hybrid DFT (HSE06) run on Sr3AlP3 (space group Cmce), Sm on Sr's site, site 8f at 0 0.17 0.15 (remark: 4f levels left out) finished: (+/0) CTL above the VBM = 1.76 eV, (+/0) CTL below the CBM = 0.03 eV
PBE0 run on α-Al2O3 (space group R-3c), Mg on Al's site next to N on O's site finished: (3+/2+) CTL above the VBM = 1.39 eV, (2+/+) CTL above the VBM = 1.90 eV, (+/0) CTL above the VBM = 2.00 eV, (0/-) CTL above the VBM = 2.31 eV
r²SCAN with HSE06 band edges run on Ti2Pt2SnSi (space group Pm), Sb(Si) center, site 1b at 0.62 0.5 0.37 (remark: further charges may be stable) finished: (+/0) CTL above the VBM = 1.42 eV, (+/0) CTL below the CBM = 0.02 eV
hybrid DFT (HSE06) run on BaSnS3 (space group Pnma), Ho(Ba) center (remark: further charges may be stable; 4f levels left out) finished: (+/0) CTL above the VBM = 1.65 eV, (+/0) CTL below the CBM = 0.04 eV
hybrid DFT (HSE06) run on Cu2GaAlO4 (space group P-3m1), Vac(Ga) center finished: (2-/3-) CTL above the VBM = 1.16 eV, (2-/3-) CTL below the CBM = 1.73 eV
r²SCAN with HSE06 band edges run on ZnBeSi2N4 (space group I-4), Li(Zn) center (remark: further charges may be stable) finished: (0/-) CTL above the VBM = 1.03 eV, (0/-) CTL below the CBM = 3.76 eV
hybrid DFT (HSE06) run on polar orthorhombic HfO2 (space group Pca2_1), H(i)-Mg(Hf) (remark: the host may rearrange around Mg_Hf–H_i(+2); a lower state of Mg_Hf–H_i(+2) may be missing; the host may rearrange around Mg_Hf–H_i(+1)) finished: (2+/+) CTL above the VBM = 0.50 eV, (2+/+) CTL below the CBM = 5.58 eV
hybrid DFT (HSE06) run on CaIn2O4 (space group Fd-3m), Mg(In) center (remark: further charges may be stable) finished: (+/0) CTL above the VBM = 0.21 eV, (+/0) CTL below the CBM = 3.35 eV, (0/-) CTL above the VBM = 0.73 eV, (0/-) CTL below the CBM = 2.83 eV